Within PET-OMat-S (machine-learned potential), CdZnTe2 (space group P-4m2) is found to have a K_0 of 38 GPa.
Within PET-OMat-S (machine-learned potential), L12 NbZn3 is found to have a K_0 of 124 GPa.
Sn (space group P63/mmc) was studied in GFN1-xTB (tight binding), where its K_0 equals 58 GPa. When Sn (I41/amd) is measured, the bulk modulus is 53 GPa.
Within MACE-MPA-0 (machine-learned potential), PtCo2Pd5 (space group Pm) is found to have a K_0 of 178 GPa.
Within vdW-DF-cx, Mg2PCl (space group R3m) is found to have a K_0 of 30 GPa.
Within PET-OMat-S (machine-learned potential), Hf2Si2PI (space group P4mm) is found to have a K_0 of 80 GPa.
γ-MoC was studied in MACE-MPA-0 (machine-learned potential), where its K_0 equals 366 GPa.
Within MEAM (force field), Mn2CoNi (space group Pmmm) is found to have a K_0 of 173 GPa.
wurtzite MgS (space group P63mc) was studied in PET-OMAD-S (machine-learned potential), where its K_0 equals 56 GPa. In the lab, MgS (Fm-3m) shows a bulk modulus of 78.9 GPa.
SrSi2 (space group P6/mmm) was studied in PET-OMAD-S (machine-learned potential), where its K_0 equals 51 GPa. Measurements on SrSi2 (SrSi2 type, P4332) find a bulk modulus of 50.3 GPa.
HfPtSSe3 (space group P3m1) was studied in PBE+D3(BJ), where its K_0 equals 41 GPa.
Within DFT (PBE), rutile MnF2 (space group P42/mnm) is found to have a K_0 of 86 GPa. When it is measured, the bulk modulus is 89.44 GPa (rutile, 293 K, adiabatic, Hill average of single-crystal constants, pulse ultrasonic).
ordered Ru3Ge0.5Si0.5 (space group P4/mmm) was studied in PET-OMat-S (machine-learned potential), where its K_0 equals 240 GPa.
Within r²SCAN+D3(BJ)-ATM, ZrTiS4 (space group P-3m1) is found to have a K_0 of 38 GPa.
Within DFT (PBE), WSiAs (space group P4/nmm) is found to have a K_0 of 168 GPa.
Within DFT (PBEsol), ScGaN2 (space group R-3m) is found to have a K_0 of 219 GPa.